Calculated properties

Formula, Space group, Case, Theory, Substitution energy [eV]
InGaAlAs3, No. 5, "Sn_As defect (next to 1 Al, 1 Ga and 2 In), 1 in every 18 substituted", MACE-MPA-0 (machine-learned potential), 1.18